First-principles data

Compound; Space group; Theory; Shear modulus [GPa]; E-modulus [GPa]
NiAs-type FeSb; P6_3/mmc, #194; DFT (r2SCAN); 50; 122
CaIrF6; R-3; r2SCAN+rVV10; 12; 32